A neutral Zn monovacancy (site 2 of 2) in MgZn2S3 (P3m1) (+1% biaxial strain in the (0001) plane (cubic {111}), 24-atom supercell) was studied in PBE (remark: doubtful: the moment doesn't fit the electron count, so bands are partly filled on this k-mesh), where its total magnetic moment per cell equals 1.61 Bohr magnetons and its largest atomic spin magnetic moment equals 0.216 Bohr magnetons.

Within LDA, a neutral Al monovacancy (site 1 of 2) in ZnAl2Se4 (I-4) (35-atom supercell) is found to have a total magnetic moment per cell of 1 Bohr magnetons and a largest atomic spin magnetic moment of 0.447 Bohr magnetons.

Neutral antisite Mo on the Te sublattice (site 3 of 3) in MoVSeTe3 (P3m1) (24-atom supercell) was studied in LDA (remark: doubtful), where its total magnetic moment per cell equals 3.149 Bohr magnetons.

Within PBE, neutral antisite Mn on the Cr sublattice in spinel MnCr2S4 (Fd-3m) (28-atom supercell) (remark: not the ground state; doubtful: the moment doesn't fit the electron count, so bands are partly filled on this k-mesh) is found to have a total magnetic moment per cell of 44.67 Bohr magnetons and a largest atomic spin magnetic moment of 4.069 Bohr magnetons.

As substituting for Te (next to 3 W) in WMoS3Te (P3m1) (16.7% As) was studied in PBE (remark: doubtful), where its total magnetic moment per cell equals 0.009 Bohr magnetons and its largest atomic spin magnetic moment equals 0.002 Bohr magnetons.

A neutral Al vacancy in BAlP2 (R3m) (28-atom cell) was studied in PW91 (remark: doubtful: the moment doesn't fit the electron count, so bands are partly filled on this k-mesh), where its total magnetic moment per cell equals 0.746 Bohr magnetons and its largest atomic spin magnetic moment equals 0.139 Bohr magnetons.

Within PBE, O on the N site (next to 4 Al) in GaAlN2 (P3m1) (with 25% oxygen) (remark: doubtful: the moment doesn't fit the electron count, so bands are partly filled on this k-mesh) is found to have a total magnetic moment per cell of 0.514 Bohr magnetons and a largest atomic spin magnetic moment of 0.077 Bohr magnetons.

A neutral N monovacancy (site 2 of 8) in Ge2SiN4 (Pm) (42-atom supercell) was studied in LDA, where its total magnetic moment per cell equals 1 Bohr magnetons and its largest atomic spin magnetic moment equals 0.488 Bohr magnetons.

A neutral Cu monovacancy (site 1 of 2) in PdCu2O4 (C2/c) (28-atom supercell) was studied in PBEsol (remark: doubtful: the moment doesn't fit the electron count, so bands are partly filled on this k-mesh), where its total magnetic moment per cell equals 0.862 Bohr magnetons and its largest atomic spin magnetic moment equals 0.096 Bohr magnetons.

Within BLYP+D3, Na on the Sr site in SrInAs (P3m1) (with 16.7% sodium) (remark: doubtful) is found to have a total magnetic moment per cell of 0.000 Bohr magnetons and a largest atomic spin magnetic moment of 0.000 Bohr magnetons.

A neutral As monovacancy (site 2 of 4) in GaAl2BAs4 (Pm) (32-atom supercell) was studied in r2SCAN, where its total magnetic moment per cell equals 0.996 Bohr magnetons and its largest atomic spin magnetic moment equals 0.278 Bohr magnetons.

A neutral Al monovacancy in InAlPSb (Pmm2) (32-atom supercell) was studied in HSE06+D3(BJ), where its total magnetic moment per cell equals 1 Bohr magnetons and its largest atomic spin magnetic moment equals 0.155 Bohr magnetons.